{"compound": "monoclinic Ta3Li2N5", "space_group": "C2/m", "method": "PET-MAD-S 1.6 (machine-learned potential)", "average volume per atom [Å3/atom]": 9.9}
{"compound": "(0001) hexagonal LaMg3 surface", "space_group": "P6_3/mmc", "system": "10.5 Å film", "method": "DFT-r2SCAN", "remark": "doubtful", "N(E) within ~0.2 eV of E_F [states/eV per atom]": 0.846}
{"compound": "orthorhombic SnPb4Te5", "space_group": "Immm", "system": "neutral Cu interstitial, 30-atom cell, from the pure elements", "method": "DFT-PBEsol", "formation energy E_f [eV]": 1.10}
{"compound": "cubic InMgSrBa", "space_group": "F-43m", "system": "Ag substitutional on Mg, 1 in 8", "method": "r2SCAN+SOC", "remark": "doubtful: it includes the strain energy of another functional's geometry", "substitution energy E_sub [eV]": -0.21}
{"compound": "VMo2", "space_group": "C2/m", "system": "(001) surface, 4.4 Å film", "method": "DFT-HSE06", "calculated band gap [eV]": 0.00}
{"compound": "tetragonal Rh2Fe8MoCr", "space_group": "P-4m2", "method": "GAM", "remark": "doubtful", "N(E) within ~0.4 eV of E_F [states/eV per atom]": 1.006, "spin polarisation in the vicinity of the Fermi level [%]": -17.62, "maximum spin magnetic moment on a single atom [μB]": 3.028}
{"compound": "(001) cubic SnN2 surface", "space_group": "Pa-3", "system": "10.2 Å film", "method": "DFT-r2SCAN", "γ_surf [J/m^2]": 1.64}
{"compound": "tetragonal NbSr6O8", "space_group": "I4/mmm", "system": "Cl substitutional on O (6-fold site), 1 in 16", "method": "DFT-PBEsol", "substitution energy E_sub [eV]": 4.23}